reaction MoHCp(CO)3* → MoH(CO)3* + (Cp)* on Mo(110)
functional: harmonic transition-state theory on rev-vdW-DF2
remark: this method missed its lab check on barriers; it probably has a faster way to split; only an estimate, as no saddle converged; further bonds break past the saddle
log10 of the forward rate constant in s⁻¹ at 200 °C: -12.4
log10 of the forward rate constant in s⁻¹ at 300 °C: -8.0
log10 of the forward rate constant in s⁻¹ at 400 °C: -4.9
log10 of the backward rate constant in site⁻¹ s⁻¹ at 300 °C and unit coverages: -11.4
log10 γ at 300 °C, γ = reaction probability per gas-surface collision: 0.0

amorphous GeS2, reaction Ge-S + H2O → Ge-OH + H-S of one molecule with one Ge-S bond, at one 2.26 Å bond picked as typical, with the attacked Ge bonded to 4 S, and the leaving S to 2 Ge at an angle of 82° to the bond
functional: rev-vdW-DF2 on r²SCAN+rVV10 geometries
remark: the same calculation in r2SCAN+rVV10 missed its lab check on reaction energies; a learned potential made the glass
reaction energy ΔE referenced to the isolated molecule and the bare glass, negative if favorable: 0.17 eV

reaction [Cr(H2O)6]²⁺ ⇌ [Cr(OH)(H2O)4]⁺ + H2O + H⁺ in aqueous solution
functional: ωB97M-V/SMD//B3LYP-D4 with no outer waters and a literature proton hydration energy
remark: this method missed its lab check; the method's mean absolute error on like measurements is 4.1 log units
pKa (25 °C): 5.2
standard free energy of reaction (ΔG°_r, 25 °C): 29.4 kJ/mol

amorphous SiO2 with 4.1 OH per nm², reaction [C6H4N3]* + MoCl5 → Cl* + [C6H4N3]MoCl4 at a full inhibitor layer of benzotriazole (bound by benzotriazole + OH* → C6H4N3* + H2O; 2.1 per nm²), 1.45 nm² cell, gas at 10 Pa
functional: transition-state theory on r²SCAN+rVV10
remark: not checked against measurements; from a constrained structure, not a true saddle; one patch of a glass that a learned potential made; the slab has a lower form; with estimated vibrations
log10 of the site-normalized net reaction rate in s⁻¹ at 250 °C, with competing channels neglected: -10.9
log10 of the site-normalized net reaction rate in s⁻¹ at 400 °C, with competing channels neglected: -8.7
log10 of the site-normalized net reaction rate in s⁻¹ at 550 °C, with competing channels neglected: -7.2